Simulation summary

monoclinic CrMoAs3P [Cm, no. 8]
functional: DFT-LDA
remark: doubtful: it includes the strain energy of another functional's geometry
energy relative to the composition-weighted average of MoCrAs4 and MoCrP4 in their Cm forms: -4.463 meV per atom